DFT results

With PBEsol on r2SCAN geometries, we obtain for an additional thallium atom in the amorphous Al2O3 matrix (average of the lowest-energy sites of the cells) (remark: not checked against measurements; a learned potential made the glass; charge or spin leaves the guest in some cells) a (1+/0) thermodynamic transition level above the valence band edge of 3.58 eV.
Calculations on a 4-atom magnesium nucleus on the clean monoclinic HfO2(-111) surface (most stable structure located, not reacted with the substrate) with PBEsol (remark: the same calculation in r2SCAN+rVV10 missed its lab check; rests on an intact structure that is metastable against reacting with the surface; the flat form isn't level) yield an island binding energy per atom with respect to well-separated adatoms (> 0 if bound) of 0.27 eV and a single-atom removal energy, referenced to an isolated adatom on the surface of 0.27 eV.
With rev-vdW-DF2, we obtain for CH3N(CH3)CH2CHCH2 adsorbed on Al/Cu-terminated θ-CuAl2(101) a minimum adsorbate–surface C–Al distance of 2.03 Å, a minimum adsorbate–surface C–Cu distance of 2.02 Å, a minimum adsorbate–surface N–Al distance of 2.09 Å, a length of the longest C-C bond within the adsorbed species of 1.52 Å and a maximum C–N bond distance in the adsorbate of 1.50 Å.
Calculations on the band of the Si-O stretch of OH bonded to Si (mixed with the motion of the slab's own bonds; the higher in wavenumber of 2 such; one mode per cell) at the reacting site after the step O-HfI3* + H2S → O-HfI2(SH)* + HI (earlier: HfI4 binds at O-H and loses I as HI) on α-cristobalite SiO2(101) with 4.9 single silanols per nm² (1.6 nm² cell) with r2SCAN+rVV10 (remark: such values missed their lab check in r2SCAN+rVV10; the product may have lower forms) yield a harmonic frequency ω of 985 cm^-1 and a harmonic frequency ω of the deuterated analog (D for H) of 962 cm^-1.
Calculations on the reaction Ru(chd)(CO)3* → Ru(CO)3* + chd* on Ru(10-15) precovered with 5.9 NH per nm² (1.69 nm² cell, chd: 1,3-cyclohexadiene) with harmonic transition-state theory on optB88-vdW//rev-vdW-DF2 (remark: the same calculation in rev-vdW-DF2 missed its lab check on clean surfaces' barriers; the layer rearranges into a higher form than its reference, and a lower one may exist; the search may have missed a lower arrangement of the layer; DFT didn't follow the whole path; may be too fast, as any rise to the separated fragments isn't counted) yield a log10 γ (reaction probability per gas-phase collision with the surface, no blocking by the layer, 300 °C) of 0.0.
With r2SCAN+rVV10, we obtain for CF2 adsorbed on GaN(10-10) with one OH on each top Ga and one H on each top N (molecularly adsorbed at 1.01 per nm²) (remark: at best metastable, as a reacted form is lower in r2SCAN+rVV10; a bond of the surface opens) a surface distortion energy of 2.76 eV, a deformation energy of the adsorbate of 0.29 eV, an interaction energy between the deformed adsorbate and the deformed surface of -4.22 eV, a non-local dispersion part of the adsorption energy of -0.26 eV, a change in zero-point energy upon adsorption of 0.12 eV and a harmonic wavenumber of the highest-frequency adsorbate mode of 1209 cm^-1.
With r2SCAN, we obtain for an O atom (bonded to 2 Ga and 1 Zn; 3.07 Å from the defect) at interstitial H (charge +1; as a hydroxyl; nearest metals Ga at 2.3 Å, Ga at 2.4 Å, Ga at 2.6 Å, Zn at 2.6 Å and Zn at 3.0 Å) in a-GaZnO (Ga:Zn = 2:1) (remark: not checked against measurements; a learned potential made the glass; without the cell's charged background, about 0.2 eV higher per unit of positive charge; with the core hole its sign may differ) an initial-state chemical shift of the O 1s binding energy from its mean in the defect-free film of 0.10 eV and an O 1s binding energy shift without final-state effects, relative to the same atom in the absence of the defect of -0.02 eV.
With RPBE, we obtain for N diffusion along the Σ3 (112)[1-10] symmetric tilt grain boundary in fcc Ir (remark: the same calculation in r2SCAN missed its lab check) a ΔE_sub of N relative to the most stable N state there of 0.57 eV and a ΔE(N_i) relative to the most stable N state there of 0.00 eV.
With r2SCAN, we obtain for gallium diffusion by exchange with a vacancy in molybdenum monocarbide (MoC) (P-6m2) (occupying the Mo lattice site, associated with a missing Mo atom) (remark: this method missed its lab check) a diffusion activation energy at constant vacancy concentration of 2.10 eV.
Calculations on gaseous Pt(CO)3(NMe3) (name: tricarbonyl(trimethylamine)platinum) with ωB97X-D3(BJ) yield a ZPE of 3.985 eV.
With DD-PBE0 on HSE06 geometries, we obtain for the tungsten–lanthanum complex (W(Hf)–La(Hf)) in hafnium zirconate (HfZrO4) (Pc) (polar orthorhombic phase, Hf and Zr in alternate (001) planes, charge -1, spin 1, about C1 symmetry, nucleus: Zr with 7 O at 2.03 to 2.26 Å, 3.45 Å from the atom with the most spin) (remark: hardly checked against measurements for such a metal; the isotropic part is numerically unsure by about 3 MHz; the isotropic part lacks core polarization) an isotropic ⁹¹Zr HFCC of -6.08 MHz.
With r2SCAN, we obtain for one additional O atom incorporated in an amorphous Ru80P20 matrix (in a single cell, highest saddle point of the easiest unbounded migration path, Ru neighbours at 1.95, 2.00, 2.03, 2.06 Å, ZPE-uncorrected) (remark: not checked against measurements; a most stable site has a host atom moved to another place, and a lower one may have been missed; for H in metallic glasses such barriers are mostly above the measured ones; a learned potential made the glass) a diffusion activation energy of 1.58 eV.